First-principles data

Crystal	Symmetry	Case	Functional	Remark	e²Qq/h of ¹¹⁵In [MHz]	Nuclear quadrupole coupling asymmetry η	Atomic spin population (Voronoi partitioning) [electrons]	PAW-sphere s spin population of the atom [electrons]	p-projected spin magnetization within the atom's PAW sphere [electrons]	d contribution to the site's PAW-sphere spin magnetisation [electrons]
bixbyite indium oxide	Ia-3	Ga-on-In substitution adjacent to a C-on-O substitution, charge +3, spin 1/2, on the In site with 6 O at a mean 2.19 Å, about C1 symmetry, nucleus: In with 5 O at 2.08 to 2.19 Å, 4.11 Å from the atom with the most spin	HSE06	probably depends on the cell's size	-188	0.81	0.076	0.022	0.008	0.002